1. α-cristobalite SiO2(101) slab bearing 4.9 single silanols (≡Si-OH) per square nanometer of surface, band of the bend of OH bonded to Si (the higher in wavenumber of 2 such; one mode per cell) at the reacting site after the step B-O-H* + HfCl4 → B-O-HfCl3* + HCl (earlier: BCl3 binds at O-H and loses Cl as HCl, then H2O replaces the grafted group's Cl with OH, releasing HCl (twice)), cell area 1.6 nm²: rev-vdW-DF2 (remark: not checked against measurements; the product may have lower forms) IIR per cell (E ⊥ surface) 12 km/mol